Simulation summary

We ran GGA-PBEsol on Li4H3O3Cl (P21/m, monoclinic) (remark: doubtful) and found that its reciprocal of the direction-averaged inverse hole effective mass is 4.342 mₑ.

We ran r²SCAN on ordered AlSb0.25As0.75 (P-43m, cubic) and found that its reciprocal of the direction-averaged inverse hole effective mass is 0.234 mₑ, its shear modulus (VRH average) is 41.27 GPa, its Young's modulus (Voigt–Reuss–Hill average) is 103.5 GPa, its highest Γ-point phonon frequency of the simulation cell is 393.6 cm⁻¹, its mixing energy relative to AlAs and AlSb in the F-43m structure is 32.60 meV/atom and its Hill-averaged Poisson ratio is 0.253.